Simulation summary

formula & space group & case & functional & remark & result \\
\hline
Fe13CoIr2 & P4/mmm, tetragonal & - & DFT (r2SCAN) & - & atomic volume 12.1 Å³ per atom \\
K2YSbS4 & P2/m, monoclinic & neutral S-site vacancy (next to 2 Sb and 1 Y), 32-atom cell & hybrid DFT (HSE06) & - & calculated maximum gap around the Fermi energy 1.584 eV; calculated occupied-unoccupied gap 1.584 eV \\
Sr2GdO4 & Pbam & - & OFR2 & - & DOS within ~0.4 eV of EF 0.389 states/eV per atom; largest single-site spin moment (m_max) 6.477 μB \\
(10-10)-oriented YCuZn surface & P-62m, hexagonal & 12.2 Å film & DFT (r2SCAN) & doubtful & DOS within ~0.2 eV of EF 0.869 states/eV per atom \\
CoNiCu2 & R-3m, rhombohedral & - & hybrid DFT (HSE06) & doubtful: the cells may be in different spin or electronic states, so their differences needn't come from the stated change & DOS within ~0.2 eV of EF 0.209 states/eV per atom; spin polarization near the Fermi level -2.78 %; largest single-site spin moment (m_max) 2.077 μB \\
(11-20)-oriented MgLaNi2P2 surface & P-3m1, trigonal & 5.9 Å film & DFT (r2SCAN) & - & E_vac − EF 3.71 eV \\
Fe4PtPd2Ni3 & P4mm, tetragonal & - & DFT (r2SCAN) & - & DOS within ~0.4 eV of EF 0.773 states/eV per atom; spin polarization near the Fermi level -56.63 %; largest single-site spin moment (m_max) 3.200 μB \\
LaCu2P2 & I4/mmm & (101) surface, 11.0 Å film & EV93 & - & DOS within ~0.2 eV of EF 0.338 states/eV per atom \\
ordered Cs0.75Rb0.25GdSe2 & R-3m, rhombohedral & - & DFT (r2SCAN) & - & longitudinal wave velocity of the polycrystalline aggregate 3.491 km/s; S-wave velocity of the polycrystalline material 2.015 km/s; Debye temperature from elastic constants 207.8 K \\
Pd5BiSe2 & - & In incorporated on the Bi sublattice in a sheet, 1 in 4 & optB88-vdW & doubtful: it includes the strain energy of another functional's geometry & energy of substitution -1.53 eV \\
stannite-type Cu2CoSnSe4 & - & vanadium incorporated on the Sn sublattice, 1 in 4 & DFT (r2SCAN) & - & energy of substitution -0.59 eV \\
FeCu4Pd4 & I4/mmm, tetragonal & - & DFT (PBEsol) & - & magnetic moment per atom 0.44 μB per atom \\
Sb4S2SeTe3 & P1 & Cl substituting for Se, 1 in 4 & r2SCAN+D3(BJ) & doubtful & energy of substitution -0.54 eV \\
SnPt2S2Se4 & C2/m & neutral Pt-on-Se antisite (next to 3 Pt), 27-atom cell, from the pure elements & DFT (LDA) & doubtful: it includes the strain energy of another functional's geometry & ΔEf 1.89 eV \\
RuGa2 & Fddd, orthorhombic & - & mBEEF & - & calculated occupied-unoccupied gap 0.182 eV \\
(100)-oriented K5H4F surface & Immm, orthorhombic & 5.9 Å film & hybrid DFT (HSE06) & - & calculated energy band gap 3.37 eV \\